Computed values

Calculations on D022 hafnium trialuminide with PBE yield a density of states within about 0.2 eV of the Fermi energy of 0.316 states/eV per atom and a Fermi-surface average of v$_{F}$ of 6.476 10⁵ m/s. Calculations on cubic dimagnesium germanide with AM05 yield a volume of 21.9 Å³/atom.